Calculated properties

When a (1 1 1)-oriented cubic LaAg<sub>2</sub>Cd surface (Fm-3m) is calculated with r2SCAN, the E<sub>surf</sub> is 0.88 J/m^2.
We ran r2SCAN on the (210) surface of Zr2Be2Pb (P4/mbm) and found that its E<sub>surf</sub> is 1.65 J/m^2.
When a (2 1 0)-oriented D03 Ta<sub>3</sub>W surface is calculated with r²SCAN+rVV10, the E<sub>surf</sub> is 3.36 J/m^2.
When a (1 0 1)-oriented calcium ferrite-type NaTi<sub>2</sub>O<sub>4</sub> surface is calculated with r2SCAN, the E<sub>surf</sub> is 1.12 J/m^2.
When a (3 1 1)-oriented cubic Ti<sub>2</sub>Ni surface (Fd-3m) is calculated with r2SCAN, the E<sub>surf</sub> is 2.21 J/m^2.
When a (2 1 1)-oriented tetragonal Li<sub>2</sub>HgHfF<sub>8</sub> surface (I-4) is calculated with r2SCAN, the E<sub>surf</sub> is 0.58 J/m^2.
We ran r2SCAN on the (21-30) surface of BaPt (P63/mmc) and found that its E<sub>surf</sub> is 0.68 J/m^2.
We ran r2SCAN on the (10-10) surface of FeCo4Al (P3m1) and found that its E<sub>surf</sub> is 2.55 J/m^2.